Calculated properties

| crystal | case | method | remark | result |
|---|---|---|---|---|
| the reaction Zr(cyclo[C(CH3)CHCCHCH])* → Zr* + cyclo[C(CH3)CHCCHCH]* on Al-terminated D023-ZrAl3(110) | - | harmonic transition-state theory on RPBE//rev-vdW-DF2 | - | log10(kf/s⁻¹) at 200 °C -11.3; log10(kf/s⁻¹) at 300 °C -7.0; log10(kf/s⁻¹) at 400 °C -4.0; lg(k_rev/s⁻¹) at 300 °C, site-normalised, unit coverages 5.8 |
| the reaction CH3CHCH* → CH3CCH* + H* on Rh(100) | - | harmonic transition-state theory on RPBE//rev-vdW-DF2 | - | log10(kf/s⁻¹) at 200 °C 12.6; log10(kf/s⁻¹) at 300 °C 12.7; log10(kf/s⁻¹) at 400 °C 12.8; lg(k_rev/s⁻¹) at 300 °C, site-normalised, unit coverages 5.7 |
| AlCl₃* dissociation to AlCl₂* + Cl* on AlCl/Ir(111) with 4.8 AlCl species/nm² | slab cell with a surface area of 1.03 nm² | harmonic transition-state theory on optB88-vdW//rev-vdW-DF2 | the same calculation in rev-vdW-DF2 missed its lab check on clean surfaces' barriers; an adsorbed state may be short-lived | log10(kf/s⁻¹) at 200 °C 9.0; log10(kf/s⁻¹) at 300 °C 9.7; log10(kf/s⁻¹) at 400 °C 10.1 |
| reaction Ru(C2H5)Cp(CO)2* → Ru(C2H5)Cp(CO)* + CO* on Ru(0001) precovered with 10.1 O per nm² | slab cell with a surface area of 1.59 nm² | harmonic transition-state theory on optB88-vdW//rev-vdW-DF2 | the same calculation in rev-vdW-DF2 missed its lab check on clean surfaces' barriers; may be too fast, as any rise to the separated fragments isn't counted | log10(kf/s⁻¹) at 200 °C 11.5; log10(kf/s⁻¹) at 300 °C 11.7; log10(kf/s⁻¹) at 400 °C 11.8 |